Calculated properties

HSE06 on r2SCAN geometries predicts that a Zn atom (bonded to 4 O; 2.29 Å from the defect) at interstitial H (charge -1; as a hydroxyl; nearest metals Zn at 2.3 Å, Zn at 2.3 Å, Zn at 2.4 Å, Zn at 2.6 Å and Zn at 2.9 Å) in a-Ga-Zn-O (cation ratio Ga:Zn = 1:5) (remark: such values missed their lab check; a learned potential made the glass; it may ionize in a larger cell; metals trap two of the electrons, and in HSE06 such forms are almost never as stable as charge +1; includes a lasting rearrangement of the glass) has a ⁶⁷Zn NQCC (C_Q) of -17.0 MHz.

HISS gives C_i near the nitrided SiO2/4H-SiC(11-20) interface (0.1 Å into the amorphous SiO2 from interface 2, bonded to 1 H + 1 N + 1 Si at charge +2, bonded to 1 O + 2 Si at charge -2, Fermi level at the VBM of 4H-SiC, against graphite) (remark: one site in one model; includes a wider rearrangement of the stack; its rebonding leaves an atom further out short of a bond; not checked against measurements) a ΔHf (q = -1) of 7.65 eV.

ωB97M-V//ωB97X-D3(BJ) predicts that the pre-reaction complex of the gas-phase ligand exchange RuCl2(CO)3 + Zn(C2H5)2 → Ru(C2H5)Cl(CO)3 + Zn(C2H5)Cl (spin singlet) (remark: not checked against measurements) has an enthalpy minus the summed enthalpies of the isolated reactants, all at 298 K of -65.8 kJ/mol.

r²SCAN gives an O atom (bonded to 1 Ga and 2 Zn; 3.15 Å from the defect) at an O vacancy (charge +2; the missing O was bonded to 1 Ga and 2 Zn; nearest metals Zn at 2.4 Å, Ga at 2.4 Å, Zn at 3.0 Å, Zn at 3.2 Å and Zn at 3.5 Å) in amorphous Ga-Zn oxide (Ga:Zn = 1:2) (remark: such values missed their lab check; a learned potential made the glass) a ¹⁷O quadrupole coupling constant (C_Q) of 4.86 MHz and an electric field gradient asymmetry parameter of 0.81.

HSE06 predicts that aluminum on the hafnium site adjacent to tungsten on the hafnium site in monoclinic HfO2 (P21/c) (charge -2, spin 3/2, about C1 symmetry, nucleus: W with 6 O at 2.02 to 2.23 Å, part of the defect and with the most spin) has a net unpaired spin inside the atomic Voronoi polyhedron of 2.273 electrons, a spin-up minus spin-down s occupation in the atom's PAW sphere of 0.109 electrons, an integrated p spin density inside the atomic PAW sphere of 0.005 electrons, an integrated d spin density inside the atomic PAW sphere of 2.107 electrons and a f-orbital spin population in the atom's PAW sphere of 0.002 electrons.

r²SCAN gives In substituted at the Ta position in non-crystalline Ta39Al14N47 (site average) (remark: not checked against measurements; a learned potential made the glass) an energy of substitution with In and Ta chemical potentials taken from the bulk elements of 2.84 eV.

r2SCAN on HSE06 geometries predicts that Al on Y's site next to N on O's site in cubic Y2O3 (Ia-3) (charge 0, spin 1/2, on the Y site with 6 O at a mean 2.28 Å, about C1 symmetry, nucleus: N with 1 Al at 1.95 Å and 3 Y at 2.46 to 2.56 Å, part of the defect and with the most spin) has a ¹⁴N quadrupole coupling constant e²qQ/h of 5.76 MHz and a net unpaired spin inside the atomic Voronoi polyhedron of 0.858 electrons.

r²SCAN gives a Zr atom (bonded to 5 O at 2.17 to 2.34 Å; bonded to the added O; 2.5 Å into the orthorhombic Hf0.5Zr0.5O2 from the electrode's outer plane that the polarization points towards) at interstitial O (1.4 Å outside the electrode's outer plane that the polarization points towards) in a stack of TiN(111)/orthorhombic Hf0.5Zr0.5O2/TiN(111) stack (remark: one small model of the interface; the stack's own moments are left out) a zirconium net charge from Bader partitioning of the ground-state density of 1.50 e and an increase in electron population on the core-hole atom from states within about 1 eV of the Fermi energy of 0.63.

PBEsol + dilute-defect thermodynamics predicts that an added Mo atom in Mo5Si3 (I4/mcm) (having taken the site of one Si, which it pushed off) (remark: not checked against measurements) has an E_f,eff (low T, stoichiometric composition) of 5.68 eV.

rev-vdW-DF2 predicts that MoI4(ads) → MoI3(ads) + I(ads) on Mo(110) at a Si precoverage of 10.7 nm⁻² (periodic surface cell of 1.12 square nanometres) (remark: this method missed its lab check on clean surfaces' barriers; an adsorbed state may be short-lived) has an activation barrier relative to the adsorbed reactant of 0.05 eV.

r2SCAN+rVV10 gives the reaction P-O + CH3OH → P-OCH3 + H-O of one molecule with one P-O bond in P2O5-SiO2 glass with an atomic ratio Si:P of 8:1 (model composition Si32P4O74) (activated complex at one representative 1.56 Å bond, target P linked to 4 O, leaving-group O linked to 1 P and 1 Si at 144° to that bond) (remark: the glass is a bond-switching model; the highest of 2 saddles; the H passes by way of another atom; a higher saddle may lie on the way) a Bader charge on the attacked P atom of 3.74 e, a QTAIM charge of the leaving O atom of -1.59 e, a net Bader charge on the reacting molecule's O of -1.27 e and a net atomic charge of the transferred H from Bader analysis of 0.65 e.

DD-r2SCAN gives antisite silicon on the carbon sublattice adjacent to fluorine in an interstitial position in 4H-SiC (at the k site of the C sublattice, magnetization 1 μB (charge state +2) and 0 μB (charge state +1), metastable geometry in charge state +1) (remark: one charge is never the lowest (negative U)) a configuration coordinate displacement ΔQ for the +2/+1 transition of 1.88 amu^½ Å and a peak atomic displacement for the +2/+1 charge-state pair of 0.24 angstrom.

rev-vdW-DF2//r2SCAN+rVV10 predicts that the reaction As4(g) → As4* (adsorption of a growth species) on clean GaAs(110) (1.35 nm² cell) (remark: not checked against measurements) has an Ead (< 0 for a bound adsorbate) of -0.68 eV.

LAK on r2SCAN geometries predicts that an O atom (bonded to 3 Ga; 2.81 Å from the defect) at an O vacancy (charge +2; the missing O was bonded to 2 Ga and 1 Zn; nearest metals Zn at 2.2 Å, Ga at 2.7 Å, Ga at 3.3 Å, Ga at 3.5 Å and Zn at 3.5 Å) in a-Ga-Zn-O (cation ratio Ga:Zn = 2:1) (remark: such values missed their lab check; a learned potential made the glass) has a ¹⁷O quadrupole coupling constant (C_Q) of 5.66 MHz.

r2SCAN with a full core hole gives an O atom (neighbours Ga at 1.82 Å (which has 4 O), Ga at 1.89 Å (5 O), Ga at 2.04 Å (5 O)) in amorphous In-Ga oxide (In:Ga = 1:5) (defect-free, quenched sample 3, rearranged to a lower form, 1 eV broadening, energy scale calibrated to ZnO's measured peak) (remark: such values missed their lab check; a learned potential made the glass) a rising-edge energy at 0.25 Mb in the O K-edge absorption spectrum of 532.75 eV, an E_centroid (O K-edge XAS, 528–548 eV) of 538.81 eV, a 1st peak energy in O K-XANES (of 3 peaks) of 534.8 eV, a hν at the 2nd of 3 O K-edge absorption maxima of 538.5 eV and a photon energy at the 3rd of 3 O K-edge absorption maxima of 541.4 eV.

RPBE on rescaled PBEsol geometries predicts that the N adatom on the (111) surface of Co (Fm-3m) (ideal (332) stepped surface with 11.3 Å wide terraces and close-packed B steps bearing a triangular microfacet, N at the step every 7.3 Å, bound to 1 terrace Co, 1 Co of the step edge and 2 Co at the bottom of the step) has a N magnetic moment of 0.1 Bohr magnetons.